DFT results

Calculations on LaWO4 [Cmmm] with PBEsol yield a softest optical mode frequency at q = 0 (negative if unstable) of -59.27 cm⁻¹.

With PBEsol, we obtain for Al6N4PAs [P3m1] a softest optical mode frequency at q = 0 (negative if unstable) of 32.91 cm⁻¹.

Calculations on RePd12 [Im-3] with PBEsol yield a softest optical mode frequency at q = 0 (negative if unstable) of 80.52 cm⁻¹.

With PBEsol, we obtain for InAlO3 [R3c] (-3% biaxial strain in the (10-10) plane) a softest optical mode frequency at q = 0 (negative if unstable) of 138.6 cm⁻¹, an ε_∞ (isotropic average) of 4.270 and a long-wavelength refractive index n_∞ averaged over polarisation directions of 2.067.